First-principles data

PET-OMat-S+D3(BJ) (machine-learned potential) run on BiNbBr8 in C2/m finished: enthalpy of formation = -1.00 eV atom⁻¹
LDA+SOC run on TiTaSiGe in Pmm2 (remark: doubtful: it includes the strain energy of another functional's geometry) finished: enthalpy of formation = -0.40 eV atom⁻¹
PBEsol+D3(BJ) run on zinc silicon nitride (ZnSiN2) in P-6m2 finished: enthalpy of formation = 0.23 eV atom⁻¹
DFT-r2SCAN run on SnPbSi2P2As2 in Cm finished: enthalpy of formation = 0.08 eV atom⁻¹
SCAN run on FeCoF4 in Cmmm (remark: doubtful: it includes the strain energy of another functional's geometry) finished: enthalpy of formation = -2.34 eV atom⁻¹
DFT (LDA) run on yttrium gallium aluminum nitride (YGa2AlN4) in I-4m2 (remark: doubtful: it includes the strain energy of another functional's geometry) finished: enthalpy of formation = -0.92 eV atom⁻¹
DFT-PBE run on nickel indium antimonide (Ni4In7Sb) in R3m finished: enthalpy of formation = -0.14 eV atom⁻¹
rVV10 run on ordered SnReSe0.5Te3.5 in P3m1 finished: enthalpy of formation = 0.16 eV atom⁻¹
DFT-PBE run on ordered SrZr0.5Ti0.5O3 in P4/mmm finished: enthalpy of formation = -3.18 eV atom⁻¹
DFT-PBEsol run on beta-Ge3N4 in P63/m, started as P63/m (remark: doubtful) finished: enthalpy of formation = -0.16 eV atom⁻¹ [expt.: Ge3N4 (phase not stated): formation enthalpy = -65.3 kJ/mol (298 K)]
DFT-r2SCAN run on ordered Mg0.5Zn0.5 in P63/mmc (remark: doubtful: it includes the strain energy of another functional's geometry) finished: enthalpy of formation = -0.08 eV atom⁻¹ [expt.: MgZn (phase not stated): formation enthalpy = -4 kcal/mol (298 K)]
PET-OMAD-S (machine-learned potential) run on GeBi2Ga2Te7 in P-3m1 (remark: doubtful: it includes the strain energy of another functional's geometry) finished: enthalpy of formation = -0.14 eV atom⁻¹